formula, case, theory, remark, result
polar orthorhombic (Pca21) ZrO2 with Sr on 6.25% of the cation sites and Mo on 6.25% of the cation sites, "stress-free, one quasi-random Zr28Sr2Mo2O64 cell", LDA, "not checked against measurements; uncertain, as one strain is very soft", arithmetic mean of the Voigt and Reuss bulk moduli 201 GPa; modulus of rigidity (Hill average) 95 GPa
surface-bound CH3C on the mixed Al/Ir-terminated (110) plane of IrAl, simulation cell of 1.02 nm² in the surface plane, optB88-vdW//rev-vdW-DF2, "not checked against measurements; at best metastable in rev-vdW-DF2; a forced packing, past saturation; lies above a mixture of thinner and denser layers in rev-vdW-DF2", "E_f per adsorbate at 10.8 nm⁻² (average, referenced to CH4(g) and H2(g)) 2.91 eV"
reaction NbF5(g) + SiHCl3(g) → Nb(SiCl3)F4(g) + HF(g), -, transition-state theory with Eckart tunneling on PW6B95-D3(BJ)//ωB97X-D3(BJ), not checked against measurements, log10(k∞/cm³ molecule⁻¹ s⁻¹) at 100 °C -37.6; log10(k∞/cm³ molecule⁻¹ s⁻¹) at 200 °C -32.8; log10(k∞/cm³ molecule⁻¹ s⁻¹) at 300 °C -29.6; log10(k∞/cm³ molecule⁻¹ s⁻¹) at 400 °C -27.3
amorphous Si3N4 with 4.3 NH2 and 4.3 NH per nm² versus amorphous SiO2 with 4.1 OH per nm², "initial uptake of tricarbonyl(trimethylenemethane)ruthenium with no inhibitor, precursor at 10 Pa", transition-state theory on ωB97M-V//r2SCAN+rVV10 (no better than guessing on published processes), "r2SCAN+rVV10 missed its lab check on sticking probabilities; first steps on ideal surfaces, not a film's selectivity; one patch of a glass that a learned potential made; the limits are for a further step that takes 1 s or no time; the reference surface relaxed to a lower form; the slab has a lower form; this approach missed its lab check on selectivity", "lower-bound log₁₀ uptake-rate ratio, Si3N4/SiO2, at 150 °C -6.0; lower-bound log₁₀ uptake-rate ratio, Si3N4/SiO2, at 250 °C -5.3; lower-bound log₁₀ uptake-rate ratio, Si3N4/SiO2, at 350 °C -5.0; upper estimate of the log10 relative uptake rate, Si3N4 versus SiO2, at 150 °C -4.7; upper estimate of the log10 relative uptake rate, Si3N4 versus SiO2, at 250 °C -2.6; upper estimate of the log10 relative uptake rate, Si3N4 versus SiO2, at 350 °C 0.0"
otherwise H-terminated Si(001)-(2×1), "reaction PH3(g) → PH2* + H* (dissociative adsorption) at the two atoms of one dimer (bare Si and bare Si), 2.36 nm² slab cell", RPBE//r2SCAN+rVV10, not checked against measurements, reactant adsorption energy (negative if bound) -0.58 eV; reaction energy from separated reactants to product -1.91 eV
Ge, "v_Ge, at the measured lattice, charge -2, spin 1, about C3v symmetry, nucleus: Ge with 4 Ge at 2.45 to 2.51 Å, 2.51 Å from the atom with the most spin, mean of 6 alike", PBEsol on HSE06 geometries, the ground state is unsure; probably depends on the cell's size; sensitive to the k-mesh, net unpaired spin inside the atomic Voronoi polyhedron 0.048 electrons
amorphous In-Ga-Zn oxide (In:Ga:Zn = 2:1:3), "O atom (bonded to 2 In and 2 Zn; 2.81 Å from the defect) at interstitial H (charge -1; as a hydroxyl; nearest metals In at 2.5 Å, Zn at 2.7 Å, In at 2.8 Å, In at 2.8 Å and In at 3.1 Å)", r2SCAN, "such values missed their lab check; a learned potential made the glass; it may ionize in a larger cell; metals trap two of the electrons, and in HSE06 such forms are almost never as stable as charge +1; includes a lasting rearrangement of the glass", ¹⁷O quadrupole coupling constant (C_Q) 1.08 MHz; asymmetry ηQ of the quadrupole coupling tensor 0.84
amorphous SiOCN with 11% H (modelled as Si40O40N18C10H14), "one H2O molecule, at one cell's bottleneck, in a ring of 7 Si, 2 N and 5 O atoms, centred 1.33 Å from the nearest atom of the undisturbed glass, closest contact H to O 1.40 Å", r2SCAN+rVV10, "the glass is a bond-switching model; for the intact gas, which may also react with the glass", distance covered in the barrier-crossing hop 6.5 Å; greatest start-to-end displacement of an atom of the glass matrix in the activated hop 0.5 Å; energy barrier for that single jump from its higher-energy side at coarser settings 1.06 eV; single-jump Ea from the more stable side (coarser settings) 1.18 eV
gaseous Cu(acac)(NCMe), name: (acetonitrile)(acetylacetonato)copper, ωB97M-V without VV10//ωB97X-D3(BJ), -, magnitude of the dipole moment 6.50 D
pair of neutral Zr and Sb atoms in vacuum, "state: lowest found, ratio: interaction energy / unscreened nuclear repulsion energy", scalar-relativistic r2SCAN, not checked against measurements, Coulomb screening function at an internuclear distance of 0.8 Å 0.0164; Coulomb screening function at an internuclear distance of 0.9 Å 0.0115; Coulomb screening function at an internuclear distance of 1 Å 0.00830
an extra Na atom in amorphous In2O3, "charge +1, mean over cells' lowest sites", r2SCAN, this method missed its lab check; a learned potential made the glass, minimum interatomic distance to Na 2.17 Å
hydrogenated amorphous SiCN with 39 atomic percent hydrogen (simulated as Si36N22C28H54), "reaction Si-H + HF → Si-F + H2 of one molecule with one Si-H bond, scission of one typical 1.5 Å bond, first shell of attacked Si: 1 H + 1 N + 2 C, of departing H: 1 Si", r2SCAN+rVV10, the glass is a bond-switching model, "ΔZPE of the pre-reaction complex (vs. free molecule + bare glass) 0.07 eV; ΔZPE‡ relative to the separated gas molecule and glass host -0.02 eV; zero-point energy correction to the energy of reaction (from the gas-phase molecule and the empty glass, with the by-product released as free gas) -0.15 eV"